Calculations on an Ag self-interstitial (Ag_i) in Ag2 O11 Ta4 (R-3c) with r2SCAN with HSE06 band edges yield an emission FWHM at room temperature for electron capture in charge state +2 of 0.43 eV.

With r2SCAN with HSE06 band edges, we obtain for Cu on La's site in La3CuSiS7 (P63) (remark: further charges may be stable) an emission FWHM at room temperature for electron capture in charge state -1 of 0.30 eV.